{"compound": "bare W(110)", "system": "MoOCl4 adsorbed on a full inhibitor layer of butylphosphonic acid (bound by BuPO3H2 → PC4H10O3* + ½ H2; 5.4 per nm²), 1.48 nm² cell", "method": "r2SCAN+rVV10", "remark": "the adsorbed precursor is ionized, so this holds only at about one per cell", "d_min(Cl_molecule–H_inhibitor) [angstrom]": 2.55, "elevation of the precursor's Mo above the highest non-hydrogen atom of the undisturbed layer [angstrom]": 0.7, "net Bader charge on the adsorbed molecule [e]": -0.88}
{"compound": "bare Mo(110)", "system": "MoCl5 adsorbed on a full inhibitor layer of imidazole (bound by imidazole → C3H3N2* + ½ H2; 5.9 per nm²), less one molecule per cell,, 1.54 nm² cell", "method": "r2SCAN+rVV10", "remark": "the adsorbed precursor is ionized, so this holds only at about one per cell", "d_min(Cl_molecule–H_inhibitor) [angstrom]": 2.17, "elevation of the precursor's Mo above the highest non-hydrogen atom of the undisturbed layer [angstrom]": 1.5, "net Bader charge on the adsorbed molecule [e]": -1.70}
{"compound": "a-Si₃N₄ with 4.3 NH₂/nm² and 4.3 NH/nm²", "system": "MoO2Cl2 adsorbed on a full inhibitor layer of butyltrihydroxysilane (bound by Si(nBu)(OH)3 + NH2* → SiC4H11O3* + NH3; 3.4 per nm²), less one molecule per cell,, lateral cell area: 1.16 nm²", "method": "r2SCAN+rVV10", "remark": "one patch of a glass that a learned potential made; the reference layer relaxed to a lower form; the slab has a lower form", "d_min(Cl_molecule–H_inhibitor) [angstrom]": 2.32, "d_min(Mo_molecule–O_inhibitor) [angstrom]": 2.46, "shortest molybdenum–nitrogen distance, from the molecule to the surface [angstrom]": 2.21, "elevation of the precursor's Mo above the highest non-hydrogen atom of the undisturbed layer [angstrom]": -4.1, "net Bader charge on the adsorbed molecule [e]": -0.24}
{"compound": "methyl-terminated amorphous SiO₂ with residual OH (2.8 Si-CH₃ and 1.4 OH per nm²), a model of SiOCH", "system": "MoCl5 adsorbed on a full inhibitor layer of bis(dimethylamino)dimethylsilane (bound by SiMe2(NMe2)2 + H* → SiC4H12N* + C2H7N; 0.7 per nm²), lateral cell area: 1.45 nm²", "method": "r2SCAN+rVV10", "remark": "one patch of a glass that a learned potential made; the adsorbed precursor is ionized, so this holds only at about one per cell; the slab may have a lower form", "d_min(Cl_molecule–H_inhibitor) [angstrom]": 2.60, "elevation of the precursor's Mo above the highest non-hydrogen atom of the undisturbed layer [angstrom]": -0.7, "net Bader charge on the adsorbed molecule [e]": -0.43}
{"compound": "amorphous Al₂O₃ with 7.2 OH/nm²", "system": "MoCl5 adsorbed on a full inhibitor layer of bis(dimethylamino)dimethylsilane (bound by SiMe2(NMe2)2 + H* → SiC4H12N* + C2H7N; 1.8 per nm²), lateral cell area: 1.11 nm²", "method": "r2SCAN+rVV10", "remark": "it binds more strongly between the inhibitors; one patch of a glass that a learned potential made; the slab has a lower form", "d_min(Cl_molecule–H_inhibitor) [angstrom]": 2.53, "elevation of the precursor's Mo above the highest non-hydrogen atom of the undisturbed layer [angstrom]": 1.8, "net Bader charge on the adsorbed molecule [e]": -0.29}